| crystal | system | theory | remark | result |
|---|---|---|---|---|
| C2H4 adsorbed on Si(100)-(2×1), with one OH and one H on each dimer, and every OH on the same side of the row | coverage 0.85 per nm², intact | r²SCAN+rVV10 | at best metastable, as a reacted form is lower in r2SCAN+rVV10 | shortest nonbonded C···H distance between adsorbate C and surface H 2.26 Å; largest C-C bond length change upon adsorption 0.004 Å; largest adsorption-induced change in C-H bond length 0.001 Å |
| C2H5 adsorbed on α-cristobalite SiO2(101) with 4.9 single silanols per nm² | coverage 0.61 per nm², intact | r²SCAN+rVV10 | - | shortest nonbonded C···H distance between adsorbate C and surface H 2.09 Å; largest adsorption-induced change in C-H bond length 0.003 Å; largest C-C bond length change upon adsorption 0.001 Å |
| cyclohexene adsorbed on hydroxylated α-Al2O3(0001), with 15.3 bridging OH per nm² | coverage 0.73 per nm², intact | r²SCAN+rVV10 | - | shortest nonbonded C···H distance between adsorbate C and surface H 2.40 Å |
| pyridine adsorbed on TiN(111), with a full layer of NH in the places of the next N | molecular adsorbate, areal density 1.08 nm⁻² | r²SCAN+rVV10 | an idealized termination | shortest nonbonded C···H distance between adsorbate C and surface H 2.60 Å |